Calculated properties

Calculations on TiNbSi₂ (C2/m, No. 12) with HSE06 hybrid DFT yield a calculated Eg of 0.00 eV. With HSE06 hybrid DFT, we obtain for B19 TiAu martensite (+0.5% isotropic strain within the (001) plane) (remark: without LO-TO splitting) a highest optical phonon frequency at Γ of 223 cm^-1.